Within r²SCAN+rVV10, the (10-10) surface plane of La3FeGa3Ge2 in P-62m (12.3 Å film) is found to have a surface energy per unit area of 1.1 J/m^2. Within MS0, the (11-20) surface plane of TiNb3CN3 in R3m (7.7 Å film) is found to have a density of states N(E) averaged over approximately EF ± 0.2 eV of 0.346 states/eV per atom. The (110) surface plane of SrScCuSeTe2 in Cmcm (4.0 Å film) was studied in r2SCAN, where its calculated minimum direct band gap equals 1.033 eV. A Sb-on-Ge substitution (Sb_Ge) in BeHgGeSe4 in I-4 (1 in 5) was studied in MS-B86bl (remark: doubtful: it includes the strain energy of another functional's geometry), where its substitution energy equals 1.2 eV. The (11-20) surface plane of Li3AcBi2 in P-3m1 (7.1 Å film) was studied in HSE06, where its calculated minimum direct band gap equals 0.826 eV. Within PBEsol, Si8C6SnGe in Pm is found to have a density of states N(E) averaged over approximately EF ± 0.4 eV of 0.145 states/eV per atom. NbRh3Co3Al in Amm2 was studied in MACE-MPA-0 (machine-learned potential), where its cell volume per atom equals 13 Å^3/atom. Se substituting for Ag (site 1 of 2) in Ag3PS4 in Pmn21 (1 in 12) was studied in r2SCAN, where its substitution energy equals 1.4 eV. Within r2SCAN, Ag substituting for Cd (site 2 of 2) in Cd3Hg2Se5 in Cm (1 in 9) is found to have a substitution energy of 1.8 eV. Cu15In4 in P4/mmm was studied in LDA, where its density of states N(E) averaged over approximately EF ± 0.4 eV equals 0.309 states/eV per atom. A neutral Ni-on-Bi antisite defect (Ni_Bi) in Ni3In2Bi in P-6m2 (36-atom cell) was studied in HSE06, where its density of states N(E) averaged over approximately EF ± 0.4 eV equals 0.393 states/eV per atom. Al3BP3Sb in Amm2 was studied in LDA, where its calculated widest gap in the density of states around EF equals 0.666 eV and its calculated energy gap between occupied and unoccupied states equals 0.666 eV.